First-principles data

## clean Ru(0001) surface, reaction HfCpCl3 → C5H4Cl3Hf* + H* (by C-H scission; HfCpCl3 = trichloro(cyclopentadienyl)hafnium) at a full inhibitor layer of bis(dimethylamino)dimethylsilane (bound by SiMe2(NMe2)2 → SiC6H17N2* + ½ H2; 1.9 per nm²), supercell area 1.57 nm², p_gas = 10 Pa
transition-state theory on r2SCAN+rVV10 results
remark: not checked against measurements; the inhibitors move aside, over an unknown barrier; with estimated vibrations
Arrhenius activation energy of the reaction from the adsorbed state at 250 °C: 0.92 eV
log10 of the first-order pre-exponential factor for reaction of the adsorbed species in s⁻¹ at 250 °C: 12.0
log k (base 10, k in s⁻¹) for the surface reaction from the adsorbed state at 250 °C: 3.2
base-10 logarithm of the reverse rate coefficient in s⁻¹ at 250 °C: -0.5
log10 of the reaction probability per surface collision at 250 °C: -9.9

## clean Mo(110) surface, reaction [C6H5N]H* + ZnEt2 → [C6H5N]ZnEt* + C2H6 (ZnEt2 = diethylzinc) at a full inhibitor layer of aniline (bound by aniline → C6H6N* + ½ H2; 2.6 per nm²), 1.54 nm² of surface per supercell
rev-vdW-DF2//r2SCAN+rVV10 results
remark: not checked against measurements
ETS − E(separated reactants): 1.01 eV

## reaction [Ga(HO2)2(H2O)4]⁺ + HO2⁻ ⇌ [Ga(HO2)3(H2O)2] + 2 H2O in aqueous solution, ligand, in any protonation state: peroxide
PBE0-D3(BJ)/SMD//B3LYP-D4 with 12 explicit outer waters results
remark: the same calculation in ωB97M-V/SMD missed its lab check; the method's mean absolute error on like measurements is 2.2 log units
base-10 logarithm of the binding constant K at 25 °C: 2.2

## hydroxylated (101) surface of α-cristobalite SiO2, 4.9 OH nm⁻², all single silanols, reaction O-SiMe2(NMe2)* + H → O-SiMe2(NMeCH2)* + H2 (hydrogen abstraction by a radical; following O-H* + SiMe2(NMe2)2 → O-SiMe2(NMe2)* + HNMe2; the grafted Si is bonded to one O of the surface), slab model with a 1.63 nm² lateral cell
transition-state theory on ωB97M-V//r2SCAN+rVV10 with a CCSD(T) cluster correction results
remark: not checked against measurements
decadic logarithm of the rate per available site in 1/s, from the gas phase over the barrier, at 1 Torr and 100 °C: 1.5
decadic logarithm of the rate per available site in 1/s, from the gas phase over the barrier, at 1 Torr and 200 °C: 2.3
decadic logarithm of the rate per available site in 1/s, from the gas phase over the barrier, at 1 Torr and 300 °C: 2.8
decadic logarithm of the rate per available site in 1/s, from the gas phase over the barrier, at 1 Torr and 400 °C: 3.2